DFT results

MgVBO₄ in No. 63
functional: r2SCAN+U
electron mass (along b): 5.5 m_e
electron mass (along c): 9.6 m_e
electron mass (along a): 12 m_e

CaAgGaF6 in P-31c
functional: r²SCAN
energy above hull: 54 meV/atom
cohesive energy: 4.38 eV/atom
density: 4.23 g/cm³